Simulation summary

TiNb2Sb in P42/mmc
functional: MS0
D(E) averaged from about 0.4 eV below to about 0.4 eV above EF: 1.018 states/eV per atom

PtPd8 in I4/mmm, neutral O interstitial, 27-atom cell
functional: rev-vdW-DF2
D(E) averaged from about 0.4 eV below to about 0.4 eV above EF: 1.541 states/eV per atom

Cs2CaSe2 in C2/c, As substituting for Se, 1 in 12
functional: HSE06
calculated width of the largest electronic gap close to EF: 1.396 eV
calculated highest occupied to lowest unoccupied eigenvalue gap: 1.396 eV
total magnetic moment per cell: 1 μ_B

PdAuIn2 in Fm-3m, cubic, (110) face, 7.0 Å film
functional: r²SCAN+rVV10
calculated band gap: 0.00 eV

Heusler TiCo2Sn, (110) face, 8.5 Å film
functional: PBEsol
remark: doubtful
spin polarization near the Fermi level: 4.98 %

W3Ru in Pm-3n, cubic, vanadium substituting for tungsten, 1 in 24
functional: HSE03
D(E) averaged from about 0.4 eV below to about 0.4 eV above EF: 0.804 states/eV per atom

trigonal BaSi2, neutral carbon at an interstitial site (C(i)), 27-atom cell
functional: AM05
D(E) averaged from about 0.4 eV below to about 0.4 eV above EF: 0.378 states/eV per atom

MgCd4SeTe4 in Cm
functional: HSE06
calculated smallest direct gap: 1.704 eV